Simulation summary

With DFT (PBEsol), we obtain for rhombohedral Mg3In2O6 (No. 160) a c33 of 184.1 GPa, a c44 of 50.03 GPa, a Poisson's ratio (Voigt–Reuss–Hill average) of 0.337, a longitudinal wave velocity of the polycrystalline aggregate of 6.383 km s⁻¹, a shear sound speed (polycrystalline) of 3.163 km s⁻¹ and a Debye temperature from elastic constants of 452.1 K.

With r2SCAN meta-GGA, we obtain for tetragonal VMoPd8 (No. 83) (lattice fixed to that of VMoNi8) a c33 of 890.1 GPa, a c44 of 333.3 GPa, a Poisson's ratio (Voigt–Reuss–Hill average) of 0.365, a longitudinal wave velocity of the polycrystalline aggregate of 8.240 km s⁻¹, a shear sound speed (polycrystalline) of 3.795 km s⁻¹ and a Debye temperature from elastic constants of 571.4 K.

With HSE06 hybrid DFT, we obtain for tetragonal Y2FePt3Si4 (No. 115) a c33 of 250.8 GPa, a c44 of 81.07 GPa, a Poisson's ratio (Voigt–Reuss–Hill average) of 0.305, a longitudinal wave velocity of the polycrystalline aggregate of 5.347 km s⁻¹, a shear sound speed (polycrystalline) of 2.829 km s⁻¹ and a Debye temperature from elastic constants of 370.5 K.

Calculations on rhombohedral VS2H (No. 160) (lattice fixed to that of NbS2H) with r2SCAN+D3(BJ) yield a c33 of 18.30 GPa and a Poisson's ratio (Voigt–Reuss–Hill average) of 0.164.

With DFT (PBEsol), we obtain for tetragonal Li2SrGeSe4 (No. 121) a c33 of 47.58 GPa, a c44 of 19.77 GPa, a Poisson's ratio (Voigt–Reuss–Hill average) of 0.278, a longitudinal wave velocity of the polycrystalline aggregate of 3.832 km s⁻¹, a shear sound speed (polycrystalline) of 2.124 km s⁻¹ and a Debye temperature from elastic constants of 245.5 K.

With r2SCAN meta-GGA, we obtain for tetragonal Ba2Pt2Pd2Sb3 (No. 119) a c33 of 134.7 GPa, a c44 of 31.38 GPa, a Poisson's ratio (Voigt–Reuss–Hill average) of 0.334, a longitudinal wave velocity of the polycrystalline aggregate of 3.691 km s⁻¹, a shear sound speed (polycrystalline) of 1.844 km s⁻¹ and a Debye temperature from elastic constants of 208.9 K.

With DFT (PBEsol), we obtain for tetragonal V5Cu (No. 123) a c33 of 268.2 GPa, a c44 of 23.10 GPa, a Poisson's ratio (Voigt–Reuss–Hill average) of 0.402, a longitudinal wave velocity of the polycrystalline aggregate of 5.965 km s⁻¹, a shear sound speed (polycrystalline) of 2.417 km s⁻¹ and a Debye temperature from elastic constants of 348.7 K.

Calculations on Li2NbVS4 (P-6m2) with r2SCAN meta-GGA yield a c33 of 142.4 GPa, a c44 of 50.67 GPa, a Poisson's ratio (Voigt–Reuss–Hill average) of 0.208, a longitudinal wave velocity of the polycrystalline aggregate of 6.569 km s⁻¹, a shear sound speed (polycrystalline) of 3.987 km s⁻¹ and a Debye temperature from elastic constants of 528.6 K.

Calculations on hexagonal dimanganese phosphide (No. 194) with DFT (PBEsol) (remark: doubtful: it relaxed to a cell whose proportions differ from the given one's by over 8%) yield a c33 of 468.2 GPa, a c44 of 157.9 GPa, a Poisson's ratio (Voigt–Reuss–Hill average) of 0.283, a longitudinal wave velocity of the polycrystalline aggregate of 7.418 km s⁻¹, a shear sound speed (polycrystalline) of 4.083 km s⁻¹ and a Debye temperature from elastic constants of 611.3 K.

With HSE06 hybrid DFT, we obtain for tetragonal NbPt6Sn (No. 123) a c33 of 328.9 GPa, a c44 of 71.33 GPa, a Poisson's ratio (Voigt–Reuss–Hill average) of 0.349, a longitudinal wave velocity of the polycrystalline aggregate of 4.384 km s⁻¹, a shear sound speed (polycrystalline) of 2.108 km s⁻¹ and a Debye temperature from elastic constants of 280.8 K.

With DFT (PBEsol), we obtain for rhombohedral Cu3TeSe3Br (No. 160) a c33 of 93.71 GPa, a c44 of 4.87 GPa, a Poisson's ratio (Voigt–Reuss–Hill average) of 0.389, a longitudinal wave velocity of the polycrystalline aggregate of 3.373 km s⁻¹, a shear sound speed (polycrystalline) of 1.439 km s⁻¹ and a Debye temperature from elastic constants of 170.8 K.

With rev-vdW-DF2, we obtain for rhombohedral magnesium indium sulfide (No. 166) a c33 of 48.15 GPa, a c44 of 10.67 GPa and a Poisson's ratio (Voigt–Reuss–Hill average) of 0.299.